When monoclinic ordered In0.75Al0.25N (Pm) is calculated with GW (G₀W₀@HSE06), the computed band gap Eg is 1.6 eV.
When monoclinic ordered CsK0.5Rb0.5AuP (Pm) (at 4 GPa) is calculated with SevenNet-l3i5 (machine-learned potential), the minimum optical phonon frequency ω_min at the Γ point (imaginary modes negative) is 50.25 cm-1.
We ran LDA on monoclinic CoTe5 (P2/m) (at 1 GPa) (remark: without LO-TO splitting) and found that its top zone-centre optical mode is 242 cm-1.
When TaW3 (Immm) is calculated with SevenNet-l3i5 (machine-learned potential) (remark: without LO-TO splitting), the top zone-centre optical mode is 193 cm-1.
When tetragonal Ti2ZrNi (P4/mmm) is calculated with OFR2, the density of states within about 0.2 eV of the Fermi energy is 0.954 states/eV per atom and the Fermi velocity averaged over the Fermi surface is 2.713 10⁵ m/s.
When hexagonal ordered Hf0.5Ti0.5B2 (P6/mmm) (2/2 SL) is calculated with r2SCAN, the cell volume per atom is 9 Å^3/atom.
We ran r2SCAN+D3(BJ)-ATM on monoclinic Y3LuSb2Te2 (Cm) and found that its computed band gap Eg is 0.0 eV.
When Rh2CdHg3 (Cmmm) (-1.5% uniaxial strain along [010]) is calculated with PET-OMat-S (machine-learned potential), the minimum optical phonon frequency ω_min at the Γ point (imaginary modes negative) is 57.71 cm-1.